K5AuP2 [P63/mmc], Cs substituting for K (next to 7 K and 4 P), 1 in 30 | DFT (LDA) (remark: doubtful: it includes the strain energy of another functional's geometry) | substitution energy E_sub: 0.02 eV
InAl3N3As [Pm] | DFT (PBEsol) | density of electronic states g(E) within roughly 0.4 eV on either side of the Fermi level: 0.062 states/eV per atom
As3SSc4 [Cmmm] | DFT (PBEsol) | density of electronic states g(E) within roughly 0.4 eV on either side of the Fermi level: 0.256 states/eV per atom
FeCoPtNi5 [P4/mmm], Pb substituting for Pt, 1 in 4 | DFT (r2SCAN) | substitution energy E_sub: 1.59 eV